DFT results

formula & space group & theory & result \\
\hline
rubidium silver manganese chloride RbAgMnCl5 & C2/c & r2SCAN+U+rVV10 & electric field gradient (EFG) Vzz at manganese nuclei -2.50 ×10²¹ V/m²; electric field gradient asymmetry η at the manganese nucleus 0.67; magnitude of e²qQ/h at the Mn site 20.0 MHz; highest Mn NQR frequency 5.58 MHz \\
rubidium copper iodide Rb2CuI3 & C2/c & r2SCAN+rVV10 & electric field gradient (EFG) Vzz at rubidium nuclei 2.52 ×10²¹ V/m²; electric field gradient asymmetry η at the rubidium nucleus 0.44; magnitude of e²qQ/h at the Rb site 8.14 MHz; highest Rb NQR frequency 4.20 MHz; electric field gradient (EFG) Vzz at copper nuclei 8.49 ×10²¹ V/m²; electric field gradient asymmetry η at the copper nucleus 0.08 \\